Simulation summary

Task: estimate the r2SCAN-D4/SMD//B3LYP-D4 result for the aqueous cleavage of the Si-Si bond of SiH3-SiH3 (a cluster model of silicon) by HF2⁻ (4 further explicit waters, etchant at 1 mol/L, associative path) (remark: this method missed its lab check).
Answer: activation free energy at 25 °C (largest rise from the reactants or any earlier minimum) 94.1 kJ/mol and log10 of the Eyring rate constant per bond (s⁻¹) at 25 °C and 1 M etchant -3.7

Q: What does PBE0-D3(BJ)/SMD//B3LYP-D4 give for the aqueous cleavage of the Si-H bond of SiH(GeH3)(OH)-H (a cluster model of SiGe) by OH⁻ (3 further explicit waters, etchant at 1 mol/L, associative path) (remark: this method missed its lab check)?
A: The activation free energy at 25 °C (largest rise from the reactants or any earlier minimum) is 59.8 kJ/mol and the log10 of the Eyring rate constant per bond (s⁻¹) at 25 °C and 1 M etchant is 2.3.